Relaxed structures from a DFT study of interstitial Nb inside the layer in free-standing monolayer 2H-WSe2

They can include metastable forms and reference structures, such as a clean host or a free molecule. Learned potentials proposed many of the starting structures, and made any amorphous part.

A slab (NbSe72W36, net moment 1 μB), relaxed in r2SCAN+rVV10:
109
Lattice="19.7951 0 0 -9.8975 17.143 0 0 0 19" pbc="T T F"
Se 8.183 15.723 6.74
W 8.253 17.05 8.587
Se -0.034 1.906 8.712
Se 16.521 1.903 8.713
Se 3.309 1.878 8.803
Se 6.601 1.9 8.792
Se 9.895 1.901 8.79
Se 13.182 1.883 8.793
Se 1.659 4.737 8.779
Se 14.836 4.739 8.777
Se -1.654 4.765 8.761
Se 4.955 4.756 8.774
Se 8.248 4.763 8.774
Se 11.54 4.759 8.774
Se -3.304 7.614 8.766
Se 0.004 7.611 8.766
Se 3.307 7.624 8.764
Se 6.602 7.631 8.767
Se 9.895 7.632 8.769
Se 13.189 7.625 8.769
Se -4.949 10.479 8.779
Se -1.649 10.474 8.775
Se 1.652 10.479 8.772
Se 4.959 10.503 8.769
Se 8.251 10.51 8.772
Se 11.538 10.505 8.78
Se -6.601 13.337 8.808
Se -3.298 13.332 8.793
Se 0.002 13.333 8.788
Se 3.305 13.343 8.793
Se 6.627 13.409 8.804
Se 9.878 13.414 8.81
Se -8.231 16.165 8.829
Se -4.945 16.184 8.81
Se -1.646 16.185 8.794
Se 1.653 16.187 8.802
Se 4.947 16.19 8.831
W 18.136 2.868 10.442
W 0 5.7 10.428
W 3.306 5.72 10.431
W 6.601 5.723 10.435
W 9.895 5.724 10.436
W 13.189 5.716 10.432
W 16.493 5.704 10.427
W -1.649 8.562 10.431
W 1.654 8.567 10.429
W 4.953 8.587 10.429
W 8.248 8.59 10.432
W 11.541 8.585 10.435
W 14.844 8.566 10.434
W -3.295 11.419 10.448
W 0.001 11.421 10.443
W 3.302 11.428 10.441
W 6.605 11.455 10.44
W 9.887 11.46 10.448
W 13.184 -0.001 10.484
W 1.654 2.833 10.46
W 14.842 2.826 10.451
W 4.952 2.859 10.453
W 8.248 2.864 10.45
W 11.544 2.86 10.451
W -6.595 11.422 10.452
W -8.24 14.284 10.493
W -4.937 14.276 10.471
W -1.645 14.279 10.459
W 1.646 14.278 10.461
W 4.945 14.295 10.473
W 8.254 14.432 10.456
W -6.578 17.136 10.493
W -3.286 17.14 10.463
W -0.002 17.141 10.46
W 6.563 17.132 10.55
Nb -9.86 17.105 10.608
Se 3.305 1.917 12.131
Se 6.604 1.913 12.12
Se 9.894 1.912 12.118
Se 13.191 1.916 12.128
Se 16.496 1.936 12.139
Se -1.654 4.771 12.097
Se 1.662 4.76 12.095
Se 4.953 4.776 12.104
Se 8.247 4.777 12.106
Se 11.542 4.774 12.105
Se 14.836 4.752 12.093
Se -3.302 7.609 12.094
Se 0.005 7.608 12.091
Se 3.307 7.625 12.094
Se 6.6 7.634 12.095
Se 9.893 7.633 12.098
Se 13.19 7.622 12.097
Se -4.944 10.46 12.11
Se -1.645 10.459 12.106
Se 1.653 10.465 12.102
Se 4.958 10.488 12.101
Se 8.245 10.492 12.102
Se 11.535 10.486 12.108
Se -6.582 13.305 12.136
Se -3.287 13.315 12.125
Se 0 13.316 12.121
Se 3.295 13.315 12.122
Se 6.635 13.366 12.102
Se 9.85 13.368 12.115
Se -4.913 16.181 12.139
Se -1.643 16.184 12.127
Se 1.63 16.181 12.133
Se -0.011 1.977 12.174
Se -8.148 16.133 12.235
Se 4.885 16.15 12.191
Se 8.195 16.2 12.26

A slab (NbSe72W36, net moment 1 μB), relaxed in HSE06:
109
Lattice="19.7233 0 0 -9.8616 17.0809 0 0 0 19" pbc="T T F"
Se 8.149 15.661 6.747
W 8.219 16.993 8.581
Se -0.032 1.904 8.726
Se 16.455 1.903 8.728
Se 3.3 1.869 8.819
Se 6.577 1.891 8.812
Se 9.857 1.893 8.811
Se 13.13 1.876 8.812
Se -1.648 4.748 8.78
Se 1.653 4.72 8.798
Se 4.937 4.738 8.795
Se 8.218 4.744 8.796
Se 11.497 4.741 8.796
Se 14.78 4.723 8.798
Se -3.292 7.586 8.788
Se 0.003 7.583 8.787
Se 3.294 7.595 8.785
Se 6.578 7.601 8.788
Se 9.859 7.602 8.79
Se 13.141 7.596 8.791
Se -4.931 10.439 8.8
Se -1.643 10.434 8.797
Se 1.645 10.44 8.794
Se 4.94 10.462 8.79
Se 8.221 10.467 8.791
Se 11.497 10.464 8.801
Se -6.576 13.287 8.827
Se -3.286 13.282 8.814
Se 0.001 13.283 8.809
Se 3.291 13.293 8.812
Se 6.599 13.356 8.82
Se 9.848 13.361 8.825
Se -8.198 16.106 8.844
Se -4.926 16.124 8.829
Se -1.641 16.125 8.814
Se 1.644 16.127 8.822
Se 4.923 16.13 8.846
W -0.001 5.678 10.444
W 3.294 5.697 10.448
W 16.433 5.682 10.444
W -1.643 8.529 10.45
W 1.647 8.535 10.447
W 4.935 8.554 10.447
W 8.218 8.557 10.449
W 13.134 -0.002 10.499
W 1.649 2.819 10.472
W 4.933 2.847 10.469
W 11.501 2.849 10.468
W 14.785 2.815 10.466
W 8.218 2.852 10.468
W 18.068 2.854 10.452
W 6.576 5.701 10.453
W 9.858 5.701 10.454
W 13.14 5.694 10.451
W 14.79 8.534 10.452
W 11.499 8.552 10.453
W -6.571 11.38 10.469
W -3.284 11.376 10.466
W 0.001 11.378 10.461
W 3.289 11.386 10.458
W 6.582 11.411 10.455
W 9.851 11.417 10.462
W -8.21 14.232 10.505
W -4.921 14.223 10.487
W -1.64 14.226 10.475
W 1.64 14.226 10.478
W 4.927 14.243 10.486
W 8.226 14.374 10.463
W -6.553 17.074 10.506
W -3.275 17.076 10.479
W -0.003 17.077 10.477
Nb -9.821 17.044 10.61
W 6.536 17.075 10.555
Se 3.291 1.908 12.141
Se 6.579 1.904 12.133
Se 9.857 1.903 12.132
Se 13.142 1.908 12.141
Se 16.435 1.927 12.148
Se -1.648 4.748 12.109
Se 1.654 4.738 12.107
Se 14.782 4.733 12.106
Se 4.933 4.757 12.117
Se 8.216 4.758 12.12
Se 11.5 4.756 12.12
Se -3.29 7.579 12.109
Se 0.005 7.578 12.106
Se 3.294 7.596 12.108
Se 6.576 7.605 12.109
Se 9.856 7.604 12.112
Se 13.141 7.593 12.112
Se -4.927 10.422 12.124
Se -1.64 10.419 12.12
Se 1.647 10.426 12.116
Se 4.941 10.449 12.114
Se 11.492 10.448 12.121
Se 8.214 10.454 12.115
Se -6.56 13.257 12.148
Se -3.277 13.266 12.139
Se -0.001 13.267 12.134
Se 3.284 13.268 12.134
Se 6.614 13.319 12.109
Se 9.812 13.32 12.123
Se -1.638 16.124 12.14
Se 1.624 16.121 12.145
Se -0.01 1.964 12.179
Se -8.124 16.077 12.241
Se -4.898 16.122 12.151
Se 4.871 16.092 12.198
Se 8.167 16.142 12.253

A slab (NbSe72W36, charge +1), relaxed in HSE06:
109
Lattice="19.7233 0 0 -9.8616 17.0809 0 0 0 19" pbc="T T F"
Se 1.648 5.002 7.705
Se -4.702 16.001 7.703
Se 7.961 15.979 7.675
Se 6.606 1.887 7.841
Se 9.875 1.897 7.831
Se 13.131 1.896 7.834
Se 16.398 1.88 7.843
Se 8.226 4.745 7.84
Se 11.504 4.745 7.832
Se 14.783 4.745 7.841
Se -1.656 4.775 7.847
Se 4.941 4.771 7.842
Se -3.301 7.598 7.83
Se 6.584 7.597 7.831
Se 9.865 7.584 7.832
Se 13.143 7.583 7.834
Se -0.026 7.662 7.83
Se 3.307 7.661 7.832
Se -4.928 10.416 7.83
Se -1.638 10.437 7.825
Se 4.916 10.434 7.823
Se 8.211 10.416 7.834
Se 11.504 10.422 7.84
Se 1.639 10.45 7.827
Se -3.235 13.221 7.829
Se 6.509 13.213 7.829
Se -6.55 13.252 7.845
Se 0.012 13.268 7.826
Se 3.264 13.267 7.829
Se 9.831 13.254 7.842
Se -1.569 16.108 7.83
Se 1.636 16.114 7.823
Se 4.84 16.105 7.829
Se 3.319 1.911 7.863
Se -0.007 1.973 7.859
Se -8.153 16.081 7.858
W 1.628 0.935 9.501
W 8.238 2.838 9.498
W 14.771 2.838 9.5
W 4.992 2.877 9.5
W 11.502 2.851 9.499
W 18.009 2.875 9.501
W 1.641 3.377 9.501
W -3.299 5.715 9.5
W 6.581 5.708 9.499
W 9.868 5.692 9.499
W 13.14 5.691 9.499
W 0.005 5.784 9.5
W 3.289 5.779 9.5
W 8.224 8.528 9.499
W 11.503 8.527 9.499
W 14.785 8.531 9.499
W -1.666 8.566 9.499
W 1.639 8.575 9.499
W 4.947 8.565 9.499
W -3.273 11.348 9.498
W 6.546 11.343 9.499
W -6.558 11.36 9.499
W 0.001 11.383 9.498
W 3.277 11.38 9.499
W 9.847 11.366 9.499
W -4.846 14.186 9.498
W -1.612 14.206 9.498
W 1.636 14.223 9.498
W 4.889 14.206 9.499
W 8.127 14.158 9.5
W 11.498 14.152 9.499
W -6.113 16.807 9.499
Nb 9.374 16.794 9.5
W -3.208 17.033 9.498
W 6.468 17.033 9.5
W 0.033 17.076 9.498
W 3.239 17.071 9.499
Se 3.319 1.912 11.138
Se -0.007 1.973 11.143
Se -8.152 16.08 11.142
Se 6.607 1.886 11.156
Se 9.875 1.896 11.166
Se 13.13 1.896 11.165
Se 16.397 1.88 11.157
Se 8.226 4.745 11.158
Se 11.504 4.745 11.166
Se 14.782 4.745 11.159
Se -1.656 4.776 11.154
Se 4.941 4.772 11.157
Se -3.301 7.599 11.169
Se 6.584 7.597 11.167
Se 9.865 7.583 11.165
Se 13.142 7.583 11.164
Se -0.026 7.663 11.169
Se 3.307 7.662 11.167
Se -4.927 10.416 11.168
Se -1.638 10.437 11.172
Se 4.915 10.434 11.174
Se 8.211 10.416 11.164
Se 11.504 10.423 11.158
Se 1.639 10.451 11.17
Se -3.235 13.221 11.167
Se 6.508 13.213 11.17
Se -6.549 13.252 11.152
Se 0.012 13.268 11.169
Se 3.264 13.267 11.168
Se 9.831 13.254 11.156
Se -1.569 16.107 11.165
Se 1.636 16.114 11.174
Se 4.839 16.104 11.17
Se 1.648 5.003 11.296
Se -4.701 16 11.294
Se 7.961 15.979 11.325

A slab (NbSe72W36, net moment 1 μB), relaxed in HSE06:
109
Lattice="19.7233 0 0 -9.8616 17.0809 0 0 0 19" pbc="T T F"
Se 3.311 2.159 7.746
Se -3.072 13.173 7.73
Se 6.35 13.168 7.732
Se 6.577 1.903 7.844
Se 9.868 1.897 7.843
Se 13.157 1.893 7.843
Se 16.449 1.889 7.844
Se -0.005 2.12 7.754
Se 8.231 4.746 7.836
Se 11.51 4.739 7.835
Se 14.787 4.741 7.837
Se -1.671 4.806 7.835
Se 4.963 4.822 7.833
Se 1.64 4.862 7.825
Se -3.29 7.594 7.827
Se 0.001 7.609 7.825
Se 3.276 7.61 7.825
Se 6.568 7.593 7.824
Se 9.86 7.584 7.842
Se 13.149 7.587 7.843
Se -4.886 10.415 7.845
Se -1.592 10.385 7.824
Se 1.637 10.424 7.824
Se 4.865 10.383 7.823
Se 8.152 10.394 7.848
Se 11.495 10.431 7.829
Se -6.422 13.214 7.834
Se 9.647 13.153 7.776
Se 0.047 13.265 7.832
Se 3.233 13.262 7.831
Se -1.641 16.127 7.843
Se 1.648 16.135 7.835
Se 4.94 16.121 7.845
Se -8.184 16.419 7.805
Se -4.995 16.083 7.917
Se 8.298 16.057 7.928
W 6.584 0 9.5
W 0.024 0.393 9.499
W 3.29 0.456 9.499
W 11.512 2.846 9.5
W 14.804 2.844 9.5
W -1.649 2.921 9.5
W 4.954 2.942 9.5
W 8.22 2.851 9.5
W 1.648 3.002 9.5
W -0.013 5.747 9.5
W 3.295 5.748 9.5
W 6.598 5.724 9.5
W 9.87 5.685 9.5
W 13.147 5.685 9.5
W 16.416 5.719 9.5
W -4.911 8.527 9.5
W -1.634 8.518 9.501
W 1.638 8.546 9.501
W 4.911 8.517 9.5
W 8.189 8.512 9.5
W 11.502 8.544 9.5
W 6.454 11.342 9.5
W 9.823 11.297 9.499
W 13.157 11.306 9.499
W -3.182 11.351 9.5
W 0.021 11.361 9.501
W 3.253 11.359 9.501
W -4.565 13.948 9.5
W 7.856 13.937 9.5
W -1.58 14.201 9.5
W 1.642 14.233 9.501
W 4.859 14.192 9.5
Nb 10.202 14.893 9.499
W -6.833 15.015 9.499
W 0.006 17.075 9.5
W 3.292 17.072 9.5
W 6.586 17.067 9.5
Se -4.995 16.082 11.082
Se 8.299 16.056 11.071
Se 6.577 1.902 11.156
Se 9.868 1.897 11.158
Se 13.157 1.894 11.158
Se 16.449 1.889 11.156
Se -0.005 2.119 11.245
Se 8.231 4.746 11.164
Se 11.51 4.74 11.165
Se 14.787 4.741 11.164
Se -1.671 4.805 11.165
Se 4.963 4.822 11.168
Se 1.64 4.861 11.175
Se -3.29 7.594 11.174
Se 0.001 7.609 11.176
Se 3.276 7.61 11.176
Se 6.568 7.593 11.176
Se 9.861 7.584 11.158
Se 13.149 7.587 11.157
Se -4.887 10.416 11.154
Se -1.592 10.385 11.177
Se 1.637 10.424 11.178
Se 4.866 10.383 11.178
Se 8.153 10.394 11.152
Se 11.495 10.431 11.17
Se -6.423 13.215 11.164
Se 9.648 13.154 11.222
Se 0.047 13.265 11.169
Se 3.233 13.262 11.17
Se -1.641 16.127 11.157
Se 1.648 16.136 11.166
Se 4.94 16.121 11.156
Se -8.184 16.418 11.193
Se 3.311 2.159 11.253
Se -3.073 13.174 11.27
Se 6.351 13.168 11.268

A slab (NbSe72W36, charge -1, net moment 2 μB), relaxed in HSE06:
109
Lattice="19.7233 0 0 -9.8616 17.0809 0 0 0 19" pbc="T T F"
Se 1.616 5.07 7.724
Se -4.676 15.905 7.654
Se 8.005 16.005 7.701
Se 9.832 1.883 7.838
Se 13.122 1.891 7.84
Se 16.418 1.884 7.849
Se 3.225 2.133 7.839
Se 11.478 4.726 7.841
Se 14.775 4.731 7.845
Se -1.654 4.774 7.846
Se 4.91 4.865 7.815
Se -3.302 7.583 7.834
Se 6.58 7.622 7.836
Se 9.847 7.565 7.839
Se 13.132 7.56 7.838
Se -0.027 7.692 7.83
Se 3.302 7.715 7.828
Se -4.925 10.385 7.835
Se -1.626 10.426 7.825
Se 8.217 10.428 7.835
Se 11.496 10.398 7.842
Se 1.649 10.476 7.827
Se 4.928 10.464 7.826
Se -6.531 13.199 7.842
Se -3.202 13.168 7.82
Se 6.533 13.236 7.831
Se 0.029 13.264 7.829
Se 3.282 13.284 7.831
Se -1.565 16.08 7.836
Se 1.644 16.114 7.828
Se 4.863 16.115 7.833
Se 6.496 1.832 7.891
Se 0.043 1.968 7.891
Se 8.18 4.717 7.851
Se 9.856 13.258 7.85
Se -8.175 16.071 7.851
W 1.789 0.925 9.502
W 8.184 2.805 9.502
W 11.476 2.832 9.502
W 14.771 2.83 9.502
W 18.037 2.879 9.502
W 4.92 3.018 9.502
W 1.659 3.409 9.502
W 6.553 5.738 9.502
W 9.834 5.671 9.502
W 13.126 5.671 9.502
W 16.422 5.701 9.501
W -0.02 5.827 9.501
W 3.261 5.858 9.502
W 8.221 8.542 9.502
W 11.492 8.505 9.501
W 14.781 8.505 9.501
W -1.667 8.567 9.501
W 1.641 8.613 9.501
W 4.947 8.601 9.502
W -3.257 11.316 9.501
W 13.161 11.319 9.501
W 0.011 11.385 9.501
W 3.289 11.402 9.501
W 6.561 11.366 9.502
W 9.853 11.36 9.501
W -4.812 14.082 9.5
W 11.537 14.143 9.501
W -1.597 14.176 9.501
W 1.65 14.223 9.501
W 4.908 14.218 9.502
W 8.15 14.175 9.501
W -6.098 16.536 9.499
Nb 9.475 16.829 9.502
W -3.246 16.904 9.501
W 6.493 17.039 9.502
W 0.033 17.063 9.502
W 3.25 17.069 9.502
Se 6.496 1.831 11.112
Se 0.043 1.968 11.113
Se 9.832 1.883 11.165
Se 13.122 1.891 11.163
Se 16.418 1.884 11.154
Se 3.223 2.135 11.164
Se 8.18 4.717 11.153
Se 11.478 4.726 11.162
Se 14.775 4.732 11.158
Se -1.654 4.774 11.156
Se 4.91 4.865 11.188
Se -3.302 7.583 11.168
Se 6.58 7.622 11.167
Se 9.848 7.565 11.164
Se 13.132 7.561 11.165
Se -0.027 7.692 11.173
Se 3.302 7.716 11.175
Se -4.925 10.385 11.167
Se -1.626 10.426 11.177
Se 8.217 10.428 11.168
Se 11.497 10.398 11.161
Se 1.649 10.476 11.176
Se 4.928 10.465 11.177
Se -6.531 13.199 11.16
Se -3.203 13.169 11.181
Se 6.533 13.236 11.172
Se 0.029 13.264 11.174
Se 3.282 13.284 11.172
Se 9.857 13.258 11.152
Se -8.173 16.071 11.151
Se -1.565 16.08 11.166
Se 1.644 16.114 11.175
Se 4.863 16.115 11.17
Se 1.616 5.07 11.279
Se -4.677 15.905 11.346
Se 8.005 16.005 11.302

A slab (NbSe72W36, charge -2, net moment 1 μB), relaxed in HSE06:
109
Lattice="19.7233 0 0 -9.8616 17.0809 0 0 0 19" pbc="T T F"
Se -0.223 2.543 7.447
Se -7.77 15.618 7.448
Se 3.166 1.828 7.708
Se 1.611 4.963 7.748
Se -4.755 15.992 7.743
Se 6.566 1.868 7.793
Se 4.901 4.752 7.793
Se 9.872 1.893 7.872
Se 13.15 1.915 7.922
Se 8.215 4.743 7.859
Se 11.506 4.753 7.926
Se -1.753 4.919 7.932
Se 6.576 7.603 7.873
Se 9.869 7.587 7.925
Se -0.031 7.683 7.905
Se 3.284 7.664 7.859
Se -1.632 10.444 7.945
Se 8.234 10.43 7.921
Se 1.655 10.476 7.904
Se 4.946 10.469 7.889
Se -6.479 13.104 7.931
Se -3.223 13.211 7.904
Se 0.039 13.275 7.904
Se 3.328 13.308 7.908
Se -1.581 16.092 7.858
Se 1.679 16.129 7.889
Se 16.407 1.911 7.958
Se 14.77 4.768 7.968
Se -3.313 7.638 7.974
Se 13.149 7.591 7.979
Se -4.904 10.392 7.973
Se 11.515 10.407 7.968
Se 6.633 13.321 7.956
Se 9.859 13.254 7.956
Se 4.992 16.165 7.956
Se 8.41 16.242 8.024
W 0.898 0.518 8.069
W 1.5 3.06 9.32
W -6.456 16.849 9.316
W 4.862 2.807 9.399
W 8.182 2.825 9.493
W -1.694 2.98 9.54
W 3.268 5.732 9.47
W 6.538 5.672 9.493
W -0.001 5.783 9.536
W 4.933 8.557 9.533
W -8.128 14.124 9.539
W -4.853 14.188 9.534
W -3.264 17.043 9.469
W 0.016 17.074 9.533
W 13.139 0.012 9.571
W 11.482 2.845 9.568
W 14.764 2.86 9.612
W 9.834 5.677 9.564
W 13.122 5.691 9.624
W 16.388 5.766 9.641
W 8.205 8.521 9.568
W 11.49 8.518 9.623
W -1.643 8.575 9.62
W 1.649 8.58 9.556
W 13.188 11.31 9.64
W -3.257 11.369 9.62
W 0.025 11.401 9.587
W 3.307 11.405 9.564
W 6.581 11.372 9.57
W 9.859 11.356 9.611
W -1.606 14.218 9.555
W 1.669 14.241 9.564
W 4.95 14.245 9.591
W 16.469 0.023 9.658
W 14.79 8.539 9.656
W 8.256 14.25 9.657
Nb 9.732 17.012 10.079
Se 3.13 1.806 10.898
Se 6.477 1.886 11.099
Se 4.873 4.665 11.101
Se 9.803 1.891 11.189
Se 13.111 1.895 11.247
Se 8.151 4.705 11.171
Se 11.451 4.724 11.247
Se -1.643 4.829 11.236
Se 1.657 4.778 11.151
Se 6.541 7.544 11.189
Se 0.032 7.625 11.243
Se 3.299 7.582 11.179
Se 9.817 7.555 11.247
Se 4.935 10.427 11.22
Se 8.197 10.407 11.246
Se 1.676 10.454 11.235
Se -6.501 13.245 11.234
Se 6.575 13.249 11.246
Se -3.243 13.296 11.241
Se 0.03 13.305 11.235
Se 3.303 13.294 11.236
Se -8.007 16.005 11.245
Se -4.895 16.126 11.151
Se -1.646 16.145 11.178
Se 1.636 16.14 11.22
Se 4.9 16.15 11.247
Se 16.448 1.955 11.252
Se -0.007 2.147 11.251
Se 14.761 4.747 11.29
Se -3.277 7.629 11.316
Se 13.122 7.576 11.298
Se -4.894 10.429 11.316
Se 11.492 10.41 11.289
Se -1.601 10.462 11.28
Se 9.918 13.267 11.252
Se 7.96 15.981 11.553

A slab (NbSe72W36, charge +1), relaxed in rev-vdW-DF2:
109
Lattice="19.8263 0 0 -9.9132 17.1701 0 0 0 19" pbc="T T F"
Se 8.006 16.069 7.648
Se 1.653 5.022 7.676
Se -4.737 16.09 7.676
Se 3.337 1.926 7.84
Se 6.638 1.897 7.824
Se 9.922 1.91 7.814
Se 13.197 1.908 7.816
Se 16.483 1.889 7.825
Se -0.015 1.977 7.837
Se -1.666 4.802 7.827
Se 4.962 4.799 7.824
Se 8.266 4.772 7.823
Se 11.561 4.772 7.816
Se 14.857 4.771 7.822
Se -3.322 7.639 7.812
Se 6.615 7.638 7.814
Se 9.913 7.626 7.816
Se 13.208 7.625 7.817
Se -0.03 7.701 7.813
Se 3.32 7.701 7.814
Se -4.958 10.473 7.812
Se -1.652 10.493 7.808
Se 1.643 10.506 7.811
Se 4.938 10.49 7.806
Se 8.251 10.474 7.816
Se 11.56 10.48 7.822
Se -6.587 13.326 7.827
Se -3.259 13.294 7.813
Se 0.006 13.34 7.811
Se 3.276 13.338 7.812
Se 6.539 13.285 7.81
Se 9.878 13.33 7.825
Se -8.208 16.168 7.837
Se -1.583 16.195 7.814
Se 1.64 16.201 7.806
Se 4.862 16.191 7.81
W 9.941 -0.001 9.501
W 1.638 0.945 9.5
W 5.013 2.894 9.501
W 8.278 2.856 9.502
W 11.559 2.867 9.501
W 14.846 2.855 9.501
W 18.105 2.891 9.5
W 1.648 3.402 9.501
W 6.613 5.74 9.501
W 9.916 5.725 9.502
W 13.207 5.723 9.502
W 16.507 5.745 9.501
W 0.003 5.811 9.501
W 3.299 5.808 9.501
W -1.68 8.61 9.502
W 1.644 8.618 9.501
W 4.97 8.609 9.501
W 8.263 8.576 9.501
W 11.56 8.575 9.501
W 14.859 8.578 9.502
W -3.296 11.41 9.502
W -0.005 11.444 9.502
W 3.291 11.44 9.501
W 6.578 11.406 9.501
W 9.896 11.429 9.501
W 13.229 11.423 9.501
W 8.164 14.241 9.5
W 11.557 14.234 9.5
W -4.879 14.267 9.501
W -1.628 14.284 9.501
W 1.64 14.3 9.501
W 4.912 14.282 9.501
W -6.143 16.895 9.501
Nb 9.42 16.885 9.5
W -3.233 17.123 9.501
W 6.503 17.12 9.5
W 3.254 17.164 9.501
Se 3.336 1.926 11.161
Se 6.637 1.897 11.179
Se 9.922 1.91 11.189
Se 13.198 1.908 11.187
Se 16.484 1.889 11.176
Se -0.015 1.977 11.163
Se -1.665 4.801 11.175
Se 4.961 4.799 11.178
Se 8.266 4.772 11.18
Se 11.561 4.771 11.188
Se 14.857 4.77 11.18
Se -3.322 7.638 11.191
Se 6.615 7.638 11.189
Se 9.913 7.626 11.187
Se 13.208 7.625 11.186
Se -0.03 7.701 11.19
Se 3.321 7.701 11.189
Se -4.959 10.474 11.191
Se -1.652 10.493 11.195
Se 1.643 10.506 11.192
Se 4.938 10.49 11.196
Se 8.252 10.475 11.186
Se 11.56 10.481 11.18
Se -6.588 13.327 11.175
Se -3.259 13.294 11.19
Se 0.007 13.34 11.192
Se 3.277 13.339 11.19
Se 6.54 13.286 11.191
Se 9.877 13.33 11.176
Se -8.209 16.168 11.163
Se -1.584 16.195 11.189
Se 1.641 16.201 11.196
Se 4.863 16.191 11.191
Se 1.653 5.021 11.325
Se -4.738 16.091 11.326
Se 8.006 16.069 11.352

A slab (NbSe72W36, net moment 1 μB), relaxed in rev-vdW-DF2:
109
Lattice="19.8263 0 0 -9.9132 17.1701 0 0 0 19" pbc="T T F"
Se -4.686 16.037 7.591
Se 8.039 16.096 7.744
Se 1.652 5.019 7.765
Se -3.314 7.618 7.843
Se 13.206 7.606 7.848
Se -0.02 7.7 7.848
Se -4.954 10.45 7.824
Se -1.635 10.478 7.821
Se 1.658 10.509 7.837
Se 4.95 10.498 7.844
Se 11.553 10.464 7.844
Se -6.591 13.296 7.824
Se -3.229 13.257 7.793
Se 0.029 13.338 7.824
Se 3.297 13.346 7.847
Se -1.57 16.196 7.828
Se 1.657 16.205 7.839
Se 3.332 1.934 7.937
Se 6.595 1.909 7.872
Se 9.911 1.91 7.854
Se 13.206 1.906 7.868
Se 16.514 1.888 7.9
Se -1.653 4.779 7.889
Se 4.941 4.807 7.895
Se 8.249 4.761 7.873
Se 11.556 4.759 7.859
Se 14.864 4.755 7.872
Se 6.613 7.637 7.857
Se 9.906 7.612 7.854
Se 3.325 7.709 7.856
Se 8.253 10.474 7.852
Se 6.558 13.302 7.856
Se 9.882 13.331 7.863
Se -8.279 16.173 7.891
Se 4.887 16.2 7.867
Se 0.043 1.964 7.977
W -6.149 16.731 9.409
W 8.257 2.838 9.545
W 11.553 2.858 9.545
W -3.314 5.738 9.547
W 9.909 5.713 9.543
W 13.206 5.712 9.541
W -1.676 8.611 9.526
W 1.649 8.633 9.537
W 4.973 8.622 9.543
W 8.264 8.577 9.539
W 11.56 8.565 9.53
W 14.863 8.565 9.523
W -3.284 11.397 9.505
W 0.003 11.445 9.518
W 3.299 11.448 9.534
W 6.588 11.414 9.539
W 9.903 11.423 9.532
W 13.232 11.402 9.51
W -4.848 14.213 9.475
W 11.576 14.229 9.524
W -1.623 14.267 9.5
W 1.649 14.3 9.528
W 4.924 14.286 9.547
W -3.262 17.097 9.485
W 0.034 17.163 9.528
W 3.26 17.16 9.548
W 14.853 2.849 9.558
W 4.988 2.91 9.586
W 18.126 2.89 9.589
W 1.671 3.413 9.619
W 6.608 5.749 9.552
W -0.007 5.833 9.555
W 3.289 5.844 9.565
W 8.179 14.246 9.554
Nb 9.48 16.909 9.595
W 6.516 17.122 9.571
W 1.745 0.933 9.65
Se 6.604 1.855 11.213
Se 9.908 1.893 11.226
Se 13.192 1.903 11.234
Se 16.486 1.89 11.248
Se -1.667 4.816 11.239
Se 4.959 4.836 11.242
Se 8.256 4.757 11.223
Se 11.557 4.764 11.227
Se 14.857 4.77 11.226
Se -3.319 7.643 11.22
Se 9.914 7.621 11.221
Se 13.211 7.622 11.214
Se -0.033 7.731 11.228
Se 3.322 7.736 11.24
Se 6.619 7.65 11.232
Se -4.949 10.467 11.198
Se -1.649 10.497 11.21
Se 1.644 10.522 11.22
Se 4.945 10.504 11.233
Se 8.261 10.477 11.221
Se 11.571 10.474 11.203
Se -6.554 13.305 11.174
Se -3.249 13.28 11.192
Se 0.004 13.341 11.205
Se 3.279 13.342 11.225
Se 6.553 13.288 11.236
Se 9.905 13.325 11.209
Se -8.193 16.137 11.236
Se -1.608 16.183 11.181
Se 1.635 16.193 11.231
Se 4.865 16.188 11.245
Se 0.001 1.98 11.267
Se 3.237 2.158 11.315
Se -4.768 16.069 11.293
Se 1.623 5.091 11.388
Se 8.019 16.065 11.409
